InTe3 in Cmcm / r2SCAN+rVV10 / density of states at the Fermi energy: 0.35 per eV per atom